With r2SCAN+rVV10, we obtain for a surface O atom (bonded to 2 Hf, and to Ta of the adsorbate; 0.2 Å above the adsorbate-free surface's top heavy atom) beside the adsorbed product of the step Ta(NMe2)5 → Ta(NMe2)4* + NMe2* on bare m-HfO2(-111) surface (at a coverage of 0.76/nm²) (remark: the product may have lower forms) a min. O-Hf bond distance of 2.23 Å, an O-Hf bond length (max) of 2.25 Å and a surface–adsorbate O–Ta bond length of 1.98 Å.